Calculated properties

When an isolated slab with 3 metal-atom layers built from bulk P21/c HfO₂ in the (1̄11) orientation (double-sided H₂O adsorption, 4 per side per 44 Å² cell) is calculated with r²SCAN+rVV10 (remark: not checked against measurements; some molecules are loosely bound and turn easily; sensitive to the arrangement of H), the mean bond length of OH bound to 2 cations (at the face with the lower vacuum level) is 2.18 Å, the mean Bader charge of OH bound to 2 cations (at the face with the lower vacuum level) is -0.69 e, the mean Bader charge of H2O bound to no cations (at the face with the lower vacuum level) is -0.02 e, the mean bond length of H2O bound to 1 cation (at the face with the lower vacuum level) is 2.33 Å and the mean Bader charge of H2O bound to 1 cation (at the face with the lower vacuum level) is 0.00 e.
When a hydrogen–iron defect pair (Hᵢ–Feᵢ) in diamond cubic elemental silicon (charge +2, spin 3/2, about Cs symmetry, nucleus: Si with 4 Si at 2.34 to 2.36 Å, 4.54 Å from the atom with the most spin) is calculated with DD-PBE0 on HSE06 geometries, the net spin on the atom (in its Voronoi cell) is 0.014 electrons.
We ran rev-vdW-DF2 on the dissociation of adsorbed Co(CO)₂ into adsorbed Co(CO) and CO on the Si-terminated CoSi₂(111) surface (remark: this method missed its lab check) and found that its activation barrier from the adsorbed reactant is 0.05 eV.
When an O atom (bonded to 1 In, 1 Ga and 1 Zn; 3.48 Å from the defect) at interstitial H (charge +1; as a hydroxyl; nearest metals Zn at 2.4 Å, In at 2.7 Å, Zn at 2.9 Å, Ga at 3.0 Å and Zn at 3.0 Å) in InGaZnO₄ quenched into the amorphous state at 3 K ps⁻¹ is calculated with LAK on r²SCAN geometries (remark: such values missed their lab check; a learned potential made the glass; includes a lasting rearrangement of the glass), the quadrupole coupling C_Q of ¹⁷O is 4.85 MHz.
We ran TASK on r²SCAN geometries on heavily gallium-doped Si₃Ge (P-4m2) with 4.17% silicon-site substitution (1.5×10²¹ cm⁻³) (ordered alloy, periodic array of neutral dopants, site beside 2 Si and 2 Ge, at the undoped r2SCAN lattice, site symmetry mm2, no spin-orbit coupling) (remark: not checked against measurements; another form is close in energy, and other methods may prefer it) and found that its band velocity relative to the undoped band's (corrected for the array's band folding, at the Fermi surface) is 1.01, its spectral weight kept by the unfolded band (at the Fermi surface) is 81 %, its share of the band on Ga (at the Fermi surface) is 8.7 % and its share of the band on the replaced atom before doping (at the Fermi surface) is 2.8 %.
We ran r2SCAN on fluorine-site sulfur (S_F) in rhombohedral yttrium oxide fluoride (R3̄m, #166) and found that its distance from the S atom to its nearest neighbour, O (charge +5) is 1.56 Å, its displacement of the S atom from the lattice site (charge +5) is 2.25 Å, its distance from the S atom to its nearest neighbour, O (charge +1) is 1.73 Å and its displacement of the S atom from the lattice site (charge +1) is 0.66 Å.
When the aqueous cleavage of the Si-N bond of Si(NH2)F2-NHSiH3 (a cluster model of silicon nitride) by HF with H3O⁺ (3 further explicit waters, etchant at 1 mol/L, its parts already together, an alternative to the lowest path found, associative path) is calculated with ωB97M-V/C-PCM//B3LYP-D4 (remark: this method missed its lab check; ωB97M-V's Si-N barriers are far below those from measured etch rates), the Gibbs energy barrier at 25 °C (largest rise from the reactants or any minimum reached first) is 62.5 kJ/mol.
We ran HSE06 on r²SCAN+rVV10 geometries on an unsupported (210) nanosheet comprising 3 cationic layers of antipolar Pbca-ZrO₂ (Miller indices referred to a 10.1 × 5.3 × 5.1 Å cell, clean surface) (remark: not checked against measurements; it may have no barrier to the lower form; only metastable; the k-mesh can miss a band edge) and found that its ionisation energy (face with the higher vacuum level) is 6.39 eV, its ionisation energy (face with the lower vacuum level) is 6.12 eV, its electron affinity (face with the higher vacuum level) is 1.86 eV, its electron affinity (face with the lower vacuum level) is 1.60 eV and its theoretical band gap (counting any surface states) is 4.5 eV.
We ran harmonic transition-state theory on optB88-vdW//rev-vdW-DF2 on the reaction Si2Cl6* → SiCl2SiCl3* + Cl* on Si-terminated tetragonal MoSi2(112) precovered with 9.7 O per nm² (1.24 nm² cell) (remark: the same calculation in rev-vdW-DF2 missed its lab check on clean surfaces' barriers; the layer has a lower arrangement that the search missed; the surface itself rearranges; counts from the reactant's rearranged layer; the search may have missed a lower arrangement of the layer; may include a further rebuilding of the surface; the barrier may be too low, as DFT didn't follow the whole path) and found that its log10 of the reaction probability per collision from the gas (300 °C, if the layer doesn't block it) is -5.2.
When heavily lead-doped SiGe (F-43m, 1.5×10²¹ dopant atoms/cm³ on 6.25% of the silicon sites) (neutral dopants arranged periodically in an ordered alloy, fixed undoped r2SCAN cell, without spin-orbit interaction) is calculated with r2SCAN (remark: not checked against measurements), the number of free carriers per dopant in the host's bands is 0.00.
When the formation of Sn(OH)₃(NH₂) and Sn(OH)₄ from H₂O and Sn(OH)₃(NHSn(OH)₃) in an aqueous medium (un-ionized molecules at 1 M in pure water, without explicit solvation) is calculated with r²SCAN-D4/SMD//B3LYP-D4 (remark: checked against only a few measurements), the Gibbs energy of reaction at 25 °C is -23.2 kJ/mol.
We ran transition-state theory on optB88-vdW//r²SCAN+rVV10 on the reaction MoOF4 → MoOF3* + F* at a full inhibitor layer of butanethiol (bound by BuSH → C4H9S* + ½ H2; 5.9 per nm²), less one molecule per cell, on bare Mo(110) (1.54 nm² cell, gas at 10 Pa) (remark: not checked against measurements; from a constrained structure, not a true saddle; the adsorbed precursor is ionized, so this holds only at about one per cell; the inhibitors move aside, over an unknown barrier; the top may be a constrained point on the way into the layer; with estimated vibrations) and found that its log10 of the net rate per site in s⁻¹, ignoring competing reactions (250 °C) is 4.2, its log10 of the net rate per site in s⁻¹, ignoring competing reactions (400 °C) is 4.1 and its log10 of the net rate per site in s⁻¹, ignoring competing reactions (550 °C) is 1.6.
When thermal ALD of CoSi on Co/Si-terminated CoSi(100) from Co(CH2CHCH2)(CO)3, then SiH2Cl2 (doses: 10 Pa for 2 s then 100 Pa for 10 s, with 5 s purges) is calculated with a mean-field microkinetic model on RPBE//rev-vdW-DF2 (worse than guessing on published processes) (remark: this model missed its lab check; growth from the precursor alone may be false; the model has no sink for the precursor's carbon, so any that stays limits growth; some by-products' volatility is assumed; self-limited growth, off the film's composition, with solid C favoured), the net Co growth per cycle (200 °C) is 0.23 atoms/nm² and the net Si growth per cycle (200 °C) is 0.46 atoms/nm².
When pseudomorphic Ta on Pd(110) (3 monolayers) is calculated with r²SCAN+rVV10 (remark: the program warned about an electronic state; the slab's magnetism may be an artefact), the work function is 3.97 eV, the shortest distance from the first layer to substrate Pd is 2.70 Å, the Bader charge per atom of the first layer is 0.80 e, the magnitude of the top layer's Hirshfeld spin moment per atom is 0.46 μB and the top layer's d-band centre relative to the Fermi level is 0.92 eV.
We ran rev-vdW-DF2 on the reaction (Cp)* + O* → cyclo[CCHCHCHCH]* + OH* on Rh(211) and found that its C-H distance in the transition state (breaking bond) is 1.45 Å, its H-O distance in the transition state (forming bond) is 1.18 Å, its magnitude of the transition state's imaginary frequency (rigid slab) is 1271 cm-1, its net Bader charge on the adsorbate in the transition state is -0.85 e and its zero-point correction to the forward barrier is -0.17 eV.
When gaseous AlCl2(AsH3)⁺ (singlet, cation of: (arsine)dichloroaluminium) is calculated with ωB97X-D3(BJ), the Hirshfeld charge on the Al atom is 0.61 e, the Hirshfeld charge on each Cl atom is -0.09 e and the Hirshfeld charge on the arsine ligand is 0.57 e.